Computed values

r2SCAN meta-GGA predicts that AuSr2O2I (R-3m) has a lattice parameter along the a axis of 4.127 Å, a unit-cell edge length c of 30.34 Å, a crystallographic density D_x of 5.913 g/cm3, a ⟨d_NN⟩ of 2.395 Å and a mean bond length at the Sr site for 3-fold coordination of 2.440 Å.
DFT-LDA gives Al2NP (Pmc21) (-3% uniaxial strain along [010]) a theoretical minimum direct band gap of 0.824 eV.
WC predicts that Ag5Sr (F-43m) has an average DOS within approximately ±0.2 eV of the Fermi level of 0.463 states/eV per atom.
r2SCAN meta-GGA gives Zn2Si (Immm) an average DOS within approximately ±0.2 eV of the Fermi level of 0.304 states/eV per atom, an unscreened plasma energy averaged over polarisation directions of 10.89 eV and a directionally averaged resistivity–mean free path product of 6.528 10⁻¹⁶ Ω m².